Calculated properties

Task: estimate the PBE result for a (10-10) slab of trigonal NiAgCu₂ [P-3m1] (9.2-Å-thick slab).
Answer: computed electronic band gap 0.0 eV